DFT results

crystal	symmetry	system	theory	remark	result
amorphous ZrSiO₄ with one added Ni atom	-	charge state q = 0, lowest-energy site per supercell, averaged over supercells	DFT-r2SCAN	a learned potential made the glass	Bader charge of Ni 0.29 e; net spin moment 0.0 μB
niobium disilicide	P6₂22	interstitial nickel (Niᵢ)	DFT-r2SCAN	-	Bader charge of Ni -2.09 e; magnetic moment of Ni 0 μB; relaxation volume 15.4 Å³; shortest Ni-Si distance 2.08 Å; shortest Ni-Nb distance 2.67 Å
TaB2	P6/mmm	Ni migration by the vacancy mechanism, on Ta's site, paired with a vacancy of Ta	DFT-r2SCAN	-	Bader charge of Ni (at the transition state) 0.05 e; magnetic moment of Ni (at the transition state) 0 μB; relaxation volume (at the transition state) 0.7 Å³; shortest Ni-B distance (at the transition state) 2.04 Å; shortest Ni-Ta distance (at the transition state) 2.53 Å
interstitial Ni atom in organosilicate glass (SiCOH) with CH3:Si = 1:1	-	charge state q = 0, arithmetic mean over cells	DFT-r2SCAN	the glass is a bond-switching model	Bader charge of Ni (at the start of migration) 0.13 e; net spin moment (at the start of migration) 0.0 μB; distance from Ni to its nearest atom (at the start of migration) 1.72 Å; strain energy of the glass (at the start of migration) 3.99 eV
adsorbate-free Ni (111) facet	-	surface Ni atom (bonded to 9 Ni, and to N of the adsorbate; 0.1 Å above the adsorbate-free surface's top heavy atom; one of 2 alike) beside the adsorbed product of the step N2H4 → NHNH2* + H* (N2H4 dissociates at a bond to H), coverage 1.20 × 10¹⁴ cm⁻²	r2SCAN on r2SCAN+rVV10 geometries	the product may have lower forms	Bader charge of Ni (ground state) 0.17 e; Bader charge of Ni (with the core hole, counting its charge) 0.28 e; local spin moment of Ni (ground state) 0.77 μB; local spin moment of Ni (with the core hole) -0.03 μB
amorphous GeSe with one added Ni atom	-	charge state q = +1, lowest-energy site per supercell, averaged over supercells	DFT-r2SCAN	a learned potential made the glass; charge or spin leaves the guest in some cells	Bader charge of Ni 0.10 e; net spin moment 1 μB